crystal & system & method & remark & result \\
\hline
α-cristobalite SiO₂(101) with 2.4 -OSi(CH3)3 nm⁻² and 2.4 OH nm⁻² & etch step (*O)Si(CH3)3 + SF4(g) → (*O)SiF(CH3)2 + CH3(SF3)(g) (SF4 replacing CH3), 1.63 nm² cell & transition-state theory on rev-vdW-DF2//r²SCAN+rVV10 & r2SCAN+rVV10 missed its lab check on barriers; a lower path may exist & log10 of the rate in s⁻¹ at which a free site reacts over the barrier with the gas at 1 Torr, 25 °C -29.9; log10 of the rate in s⁻¹ at which a free site reacts over the barrier with the gas at 1 Torr, 250 °C -16.9; log10 of the rate in s⁻¹ at which a free site reacts over the barrier with the gas at 1 Torr, 600 °C -9.7; log10(k/s⁻¹) from the adsorbed state at 25 °C -21.6; log10(k/s⁻¹) from the adsorbed state at 250 °C -7.3 \\
β-Si3N4(0001) with 6.0 NH2 and 6.0 NH per nm² & reaction N-HfCl3* + N2H4 → N-HfCl2(NHNH2)* + HCl (co-reactant's ligand exchange; following N-H* + HfCl4 → N-HfCl3* + HCl; the grafted Hf is bonded to one N and three NH2 of the surface), 1.50 nm² cell & transition-state theory on rev-vdW-DF2//r²SCAN+rVV10 & r2SCAN+rVV10 missed its lab check on barriers; a higher saddle may lie on the way; the products lie above the transition state & decadic logarithm of the rate per available site in 1/s, from the gas phase over the barrier, at 1 Torr and 100 °C -4.7; decadic logarithm of the rate per available site in 1/s, from the gas phase over the barrier, at 1 Torr and 200 °C -3.6; decadic logarithm of the rate per available site in 1/s, from the gas phase over the barrier, at 1 Torr and 300 °C -2.9; decadic logarithm of the rate per available site in 1/s, from the gas phase over the barrier, at 1 Torr and 400 °C -2.4; log10 of the rate constant in s⁻¹ from an intermediate at 100 °C -0.4; log10 of the rate constant in s⁻¹ from an intermediate at 200 °C 2.4 \\
otherwise H-covered 4H-SiC(0001) & reaction C2H2(g) → C2H2* (addition to dangling bonds; one C atom bonds to the bare site) at a bare Si atom, a neighbouring Si bears H, 0.98 nm² cell & transition-state theory on ωB97M-V//r²SCAN+rVV10 with a CCSD(T) cluster correction & r2SCAN+rVV10 missed its lab check on barriers & decadic logarithm of the rate per available site in 1/s, from the gas phase over the barrier, at 1 Torr and 1100 °C 4.1; decadic logarithm of the rate per available site in 1/s, from the gas phase over the barrier, at 1 Torr and 1350 °C 4.2; decadic logarithm of the rate per available site in 1/s, from the gas phase over the barrier, at 1 Torr and 1600 °C 4.3 \\
silicon (100)-(2×1) with a single hydrogen on each dimer atom & etch step H2O2(g) → H2O (near the surface, with no covalent bond to it) + O (on its neighbour Si and the site's own Si), with the surface's Si-Si (the named bond) parted (the first reaction of H2O2 near the Si-Si back bond of (*Si)2(*SiH)SiF), 1.18 nm² cell & transition-state theory on rev-vdW-DF2//r²SCAN+rVV10 & r2SCAN+rVV10 missed its lab check on barriers; another bond may react more easily & log10 of the rate in s⁻¹ at which a free site reacts over the barrier with the gas at 1 Torr, 25 °C -0.8; log10 of the rate in s⁻¹ at which a free site reacts over the barrier with the gas at 1 Torr, 250 °C 0.3; log10 of the rate in s⁻¹ at which a free site reacts over the barrier with the gas at 1 Torr, 600 °C 1.1; log10(k/s⁻¹) from the adsorbed state at 25 °C 4.6; log10(k/s⁻¹) from the adsorbed state at 250 °C 7.8; log10(k/s⁻¹) from the adsorbed state at 600 °C 9.5 \\
Ge(110), with one H on each top Ge atom & etch step (*Ge)(*GeH)2GeH + HCl(g) → (*Ge)(*GeH)2GeCl + H2(g) (HCl replacing H), 1.36 nm² cell & transition-state theory on HSE06-D3(BJ)//r²SCAN+rVV10 & r2SCAN+rVV10 missed its lab check on barriers & log base 10 of the number of barrier crossings per second per open site from the gas at 25 °C and 1 Torr -17.1; log base 10 of the number of barrier crossings per second per open site from the gas at 250 °C and 1 Torr -8.3; log base 10 of the number of barrier crossings per second per open site from the gas at 600 °C and 1 Torr -3.5; log10(k/s⁻¹) for barrier crossing from the adsorbed state at 25 °C -10.9; log10(k/s⁻¹) for barrier crossing from the adsorbed state at 250 °C -1.1 \\
(100) surface of Si₀.₅Ge₀.₅ in the 2×1 reconstruction with one H at each end of every dimer & etch step (*Ge)(*GeH)(*Si)SiF + HF(g) → (*GeH)(*Si)SiF2 + *GeH (HF breaking the Si-Ge back bond), at the Si that starts bonded to F at 1.61, Si at 2.36, Ge at 2.39 and Ge at 2.46 Å, whose 2.39 Å bond breaks, 1.22 nm² cell & transition-state theory on RPBE//r²SCAN+rVV10 & r2SCAN+rVV10 missed its lab check on barriers; one random arrangement of the alloy & log base 10 of the number of barrier crossings per second per open site from the gas at 25 °C and 1 Torr -19.9; log base 10 of the number of barrier crossings per second per open site from the gas at 250 °C and 1 Torr -10.1; log base 10 of the number of barrier crossings per second per open site from the gas at 600 °C and 1 Torr -4.8 \\